{"compound": "clean α-Al2O3(0001) surface", "system": "Cl atom (bonded to O of the surface) of reacted Cl2 (split into Cl (on O) and Cl (on Al)), coverage = 0.73/nm2", "method": "PBEsol ΔSCF on r²SCAN+rVV10 geometries", "remark": "not checked against measurements; other products may be lower; less sure, as electrons probably drifted into a level that the hole pulls down", "Cl 2p3/2 core-level shift with respect to Cl bound to another Cl in gaseous Cl2 [eV]": -2.78}
{"compound": "gaseous nOctSH", "system": "name: 1-octanethiol", "method": "CCSD(T)//ωB97X-D3(BJ)", "VIE [eV]": 9.14, "AIE [eV]": 8.78}